DFT results

Hf2NbMn8Al [No. 156] by PBEsol+DMFT → largest lasting moment of a d shell in the paramagnet 0.759 μB, largest instantaneous moment of a d shell 2.156 μB